compound, symmetry, case, theory, remark, result
wurtzite BeO, P63mc, "Au migration by the interstitial mechanism, path: the lowest for long-range travel within one plane, charge +1", r²SCAN, a rival form or path lies close; not checked against measurements, migration barrier at a hydrostatic volume change of -1.5% 1.232 eV; migration barrier at a hydrostatic volume change of +1.5% 1.148 eV; migration barrier at +2% biaxial strain in the (001) plane 1.331 eV; migration barrier at -1% strain under uniaxial stress along [100] in the most favourable orientation 1.195 eV; migration barrier at +1% strain under uniaxial stress along [100] in the most favourable orientation 1.230 eV
MgO, "Fm-3m, #225", "decohesion between adjacent (111) planes, with a stepped cut in a cell of 5.93 × 5.93 Å at 60°", r²SCAN, not checked against measurements; may depend on the slab's thickness, "relaxed work of separation (both faces together, for the lowest structure found in r2SCAN) 5.17 J/m²"
"ZrO2(-111) (monoclinic, hydroxylated, bridging OH at 4.5 nm⁻²)", -, "surface Zr atom (bonded to 6 O, and to N of the adsorbate; 1.3 Å below the adsorbate-free surface's top heavy atom) beside the adsorbed product of the step O-H* + O-Zr(C5H5)(NMe2)2* → (O)2Zr(C5H5)(NMe2)* + HNMe2 (earlier: ZrCp(NMe2)3 binds at O-H and loses NMe2 as HNMe2), coverage 0.75 per nm²", r2SCAN ΔSCF on r2SCAN+rVV10 geometries, "its lab check passed, but had no case like this; the product may have lower forms; less sure for a transition metal in a compound", core-level Zr 3d5/2 binding-energy shift (relative to the substrate's own line) -0.02 eV; initial-state part of the Zr 3d5/2 shift (relative to the substrate's own line) 0.02 eV; final-state (screening) part of the Zr 3d5/2 shift (relative to the substrate's own line) -0.04 eV
o-HfO2, "Pca21, #29", "Zr–Y complex (Zr_Hf–Y_Hf), charge +1, spin 1, about C1 symmetry, nucleus: Y with 7 O at 2.14 to 2.42 Å, part of the defect, 4.63 Å from the atom with the most spin", PBEsol on HSE06 geometries, the electron may be partly the host's own, net spin on the atom (in its Voronoi cell) 0.003 electrons